- La2Mg2Co [P4/mmm, No. 123]: r2SCAN plasma frequency 3.50 eV, RMS Fermi velocity 4.11 ×10⁵ m/s, interconnect figure of merit ρλ 18.1 ×10⁻¹⁶ Ω m², minimum unscreened plasma frequency 3.05 eV, ω_p,max 3.71 eV, ρ × λ (best axis) 16.8 ×10⁻¹⁶ Ω m²
- cubic columbium carbide: r2SCAN plasma frequency 7.71 eV, RMS Fermi velocity 8.56 ×10⁵ m/s, interconnect figure of merit ρλ 7.13 ×10⁻¹⁶ Ω m²